ωB97M-V//ωB97X-D3(BJ) run on the gas-phase dissociation AlFCl2 → AlFCl + Cl (remark: not checked against measurements) finished: dissociation energy at 0 K = 5.03 eV
ωB97M-V//ωB97X-D3(BJ) run on Ir(CO)4 + H channel of gas-phase IrH(CO)4 dissociation (remark: not checked against measurements) finished: dissociation energy at 0 K = 3.21 eV
B2GP-PLYP-D3(BJ)//ωB97X-D3(BJ) run on InCl2 + I channel of gas-phase InCl2I dissociation (remark: not checked against measurements) finished: dissociation energy at 0 K = 2.64 eV
PBE0-D3(BJ)//ωB97X-D3(BJ) run on gas-phase bond cleavage of CH2FCH=CH2 giving CHFCHCH2 + H, parent molecule: 3-fluoropropene (remark: not checked against measurements) finished: dissociation energy at 0 K = 3.33 eV